{"formula": "Tl2TcI4Cl2", "sg": "C2/m, monoclinic", "xc": "r²SCAN+rVV10", "hole mass (along b) [m_e]": 0.54, "hole mass (along c) [m_e]": 0.66}
{"formula": "Ti2CrIr2AgAl2", "sg": "P-4m2, tetragonal", "case": "Mössbauer hyperfine parameters of 193Ir", "xc": "r2SCAN", "mean isomer shift against Ir metal [mm/s]": 0.92}
{"formula": "CuH3IO6·H2O", "sg": "P212121", "xc": "r²SCAN+rVV10", "nearest neighbours (H–O) [Å]": 0.97, "nearest neighbours (I–O) [Å]": 1.81, "nearest neighbours (Cu–O) [Å]": 1.91}
{"formula": "Rb2Na3CuAs2", "sg": "P63/mmc", "xc": "r²SCAN+rVV10", "mean Bader basin volume (Rb) [Å³]": 31.2, "mean Bader basin volume (Na) [Å³]": 11.9, "mean Bader basin volume (Cu) [Å³]": 29.9, "mean Bader basin volume (As) [Å³]": 50.8}
{"formula": "SrFeGe", "sg": "P4/nmm, tetragonal", "xc": "r2SCAN", "nearest neighbours (Fe–Ge) [Å]": 2.56, "nearest neighbours (Sr–Fe) [Å]": 3.20}
{"formula": "Nb3Co8Al", "sg": "R3m", "xc": "r2SCAN", "net moment [μB per atom]": 1.08}
{"formula": "AgAuSe", "sg": "C2/m", "xc": "r2SCAN", "elastic constant (C46) [GPa]": -3.3}
{"formula": "C10H14CoN8O2", "sg": "P-1", "xc": "r²SCAN+rVV10", "mean Bader basin volume (Co) [Å³]": 8.9, "mean Bader basin volume (C) [Å³]": 8.0, "mean Bader basin volume (O) [Å³]": 15.6, "mean Bader basin volume (N) [Å³]": 16.2, "mean Bader basin volume (H) [Å³]": 6.1}
{"formula": "Pb2OsO6", "sg": "P21/c, monoclinic", "xc": "HSE06", "theoretical band gap [eV]": 0.17}
{"formula": "FrAuPo", "sg": "Pmma, orthorhombic", "xc": "HSE06", "theoretical least direct gap [eV]": 1.58, "theoretical band gap with spin-orbit coupling [eV]": 1.25, "theoretical least direct gap with spin-orbit coupling [eV]": 1.29}
{"formula": "Tl2Ce2US6", "sg": "C2/m, monoclinic", "xc": "r²SCAN+rVV10", "net moment [μB per atom]": 0.00}
{"formula": "Cu3ZnSi", "sg": "R-3m, rhombohedral", "xc": "r2SCAN", "interband ε2 (3 eV)": 11, "interband ε2 (5 eV)": 6.5}
{"formula": "BaZnOTe", "sg": "P63mc, hexagonal", "xc": "r²SCAN+rVV10", "electrons per atom (filled shells, Ba 5p)": 5.9, "band centre from the valence band top (filled shells, Ba 5p) [eV]": -11.76, "electrons per atom (filled shells, Zn 3d)": 9.9, "band centre from the valence band top (filled shells, Zn 3d) [eV]": -6.39, "electrons per atom (filled shells, O 2p)": 5.4, "band centre from the valence band top (filled shells, O 2p) [eV]": -2.01}
{"formula": "corundum-type Cr2O3", "xc": "r²SCAN+U", "mean electron mass [electron masses]": 2.90}
{"formula": "BaPtCm2O5", "sg": "P4/mbm, tetragonal", "xc": "r2SCAN", "electrons per atom (filled shells, Cm 5f)": 7.1, "band centre from the valence band top (filled shells, Cm 5f) [eV]": -1.38, "electrons per atom (filled shells, O 2p)": 4.9, "band centre from the valence band top (filled shells, O 2p) [eV]": -3.12}
{"formula": "Sr2Pt3Al9", "sg": "C2/c, monoclinic", "xc": "r2SCAN", "resistivity times mean free path along worst axis [×10⁻¹⁶ Ω m²]": 76.1}
{"formula": "Ag2PdO2", "sg": "C2/m, monoclinic", "xc": "r²SCAN shifted to the HSE06 gap", "refractive index at 589 nm (along b)": 3.84, "refractive index at 589 nm (at 12° from c)": 3.89, "refractive index at 589 nm (at 16° from a)": 4.54}
{"formula": "YPt3Si", "sg": "P4mm, tetragonal", "xc": "r2SCAN", "volume [Å³ per atom]": 17.7}
{"formula": "NiCoSe4", "sg": "C2/m, monoclinic", "xc": "r²SCAN+rVV10", "remark": "metallic, and in good metals electrons carry most of the heat", "bulk over shear modulus": 2.38, "longitudinal sound speed [km/s]": 3.84, "transverse sound speed [km/s]": 1.99, "mean sound speed [km/s]": 2.23, "Debye temperature [K]": 254, "minimum lattice thermal conductivity [W/(m K)]": 0.64}
{"formula": "ScMn6Si6", "sg": "P6/mmm, hexagonal", "xc": "r2SCAN", "remark": "metallic, and in good metals electrons carry most of the heat", "bulk over shear modulus": 1.28, "longitudinal sound speed [km/s]": 7.89, "transverse sound speed [km/s]": 4.88, "mean sound speed [km/s]": 5.38, "Debye temperature [K]": 682, "minimum lattice thermal conductivity [W/(m K)]": 1.8}
{"formula": "Hf3Zr3NiBi2", "sg": "P-62m, hexagonal", "xc": "r2SCAN", "electrons per atom (filled shells, Bi 6s)": 1.5, "band centre from the Fermi level (filled shells, Bi 6s) [eV]": -11.87, "electrons per atom (filled shells, Bi 6p)": 3.6, "band centre from the Fermi level (filled shells, Bi 6p) [eV]": -3.62}
{"formula": "Y6Sn2ON", "sg": "Fm-3m", "xc": "r2SCAN", "unscreened plasma energy of free electrons [eV]": 3.92, "lowest plasmon [eV]": 2.12, "width of clear window above plasmon [eV]": 0.00, "plasmonic quality −ε1/ε2 at 633 nm": 0.86, "sunlight absorbed by an opaque piece [%]": 48, "daylight through a 10 nm film [%]": 61}
{"formula": "ferroelastic K3Na(SeO4)2", "xc": "r²SCAN shifted to the HSE06 gap", "refractive index at long wavelengths": 1.60, "electronic permittivity": 2.57, "refractive index at 589 nm": 1.62, "birefringence at long wavelengths": 0.015, "birefringence at 589 nm": 0.015, "Abbe number": 59}
{"formula": "Ag3Zn2Al3", "sg": "P-1, triclinic", "xc": "r2SCAN", "resistivity times mean free path along worst axis [×10⁻¹⁶ Ω m²]": 14.3}
{"formula": "Ca2P6O17", "sg": "P21, monoclinic", "xc": "r²SCAN shifted to the HSE06 gap", "onset of direct absorption at 1 per μm [eV]": 8.15, "theoretical onset above band gap [eV]": 0.77, "onset of direct absorption at 10 per μm [eV]": 9.29, "direct absorption at 589 nm [per μm]": 0.00, "efficiency of an ideal solar cell 0.5 μm thick by direct absorption [%]": 0.0}
{"formula": "NbVW2", "sg": "F-43m, cubic", "xc": "r2SCAN", "states at the Fermi level per eV per atom of its element (Nb 4d)": 0.70, "states at the Fermi level per eV per atom of its element (V 3d)": 1.21, "states at the Fermi level per eV per atom of its element (W 5d)": 0.44}
{"formula": "ScPaV2O8", "sg": "I-4, tetragonal", "xc": "r2SCAN", "electron mass (in the ab plane) [m_e]": 8.2, "electron mass (along c) [m_e]": 10}
{"formula": "Cs2HgMoCl6", "sg": "R-3m, rhombohedral", "xc": "r²SCAN+U+rVV10", "energy of formation [eV per atom]": -1.53}
{"formula": "CuCoF7", "sg": "Imma", "xc": "r²SCAN+U", "mean Bader basin volume (Cu) [Å³]": 6.9, "mean Bader basin volume (Co) [Å³]": 6.5, "mean Bader basin volume (F) [Å³]": 13.7}
{"formula": "Pd6AlSb2", "sg": "P-62m, hexagonal", "xc": "r2SCAN", "interband ε2 (0.5 eV)": 50, "interband ε2 (0.75 eV)": 45, "interband ε2 (1 eV)": 37, "interband ε2 (1.25 eV)": 23, "interband ε2 (1.5 eV)": 28, "interband ε2 (2 eV)": 26}
{"formula": "SnNTe", "sg": "P21/c, monoclinic", "xc": "r²SCAN+rVV10", "hole mass (along b) [m_e]": 0.059, "hole mass (along c) [m_e]": 0.062, "hole mass (normal to the bc plane) [m_e]": 8.1}
{"formula": "Tl2InSbCl6", "sg": "R3, rhombohedral", "xc": "HSE06", "theoretical least direct gap [eV]": 3.08, "theoretical band gap with spin-orbit coupling [eV]": 2.67, "theoretical least direct gap with spin-orbit coupling [eV]": 2.79}